DFT results

With r²SCAN+rVV10, we obtain for MoO2Cl2 adsorbed on amorphous TiO2 with 4.1 OH/nm² (1.46 nm² cell) (remark: one patch of a glass that a learned potential made) a d_min(O_molecule–Ti_surface) of 2.08 Å, a d_min(Mo_molecule–O_surface) of 2.14 Å, a relative lengthening of the molecule's most elongated Mo-Cl bond upon adsorption of 5 % and a Bader net charge of the adsorbate of -0.06 e.